Q: What does HSE06+D3(BJ) give for the (110) surface of RbKBrI in P4/mmm (6.9 Å film)?
A: The theoretical smallest direct gap is 5.088 eV.

Q: What does HISS+SOC give for the (100) face of Sr5O4 in #87 (t_film = 8.2 Å) (remark: doubtful: the gap is so narrow that the bands may be crossed or inverted)?
A: The theoretical smallest direct gap is 0.808 eV.

Task: estimate the HSEsol result for Ba2SbSnP in #11.
Answer: theoretical smallest direct gap 0.843 eV

Q: What does DFT (r2SCAN) give for a (100) film of Ga2CuAsTe2 (film thickness ~10 Å, plane indexed on the ordered lattice, Bi replacing the outermost As atoms) (remark: doubtful: the gap is so narrow that the bands may be crossed or inverted)?
A: The theoretical smallest direct gap is 0.057 eV.